Calculated properties

Crystal  Symmetry  Functional  Result
ordered SrSnV₂W₀.₅Mo₀.₅O₁₁  P1, No. 1  r²SCAN  density ρ 4.42 g/cc; E_hull (compound itself excluded from the hull) 22 meV per atom; cohesive energy E_c 5.75 eV atom⁻¹
V₅S₈ (vanadium sulfide)  C2/m, No. 12  HSE06  calculated smallest valence-to-conduction band separation at the same k-point 1.10 eV